Calculated properties

Mg2BN2Cl (Pbca) | DFT-HSE06 | theoretical band gap: 5.06 eV
Y₂CS (R3̄m) | DFT-HSE06 | theoretical band gap: 0.43 eV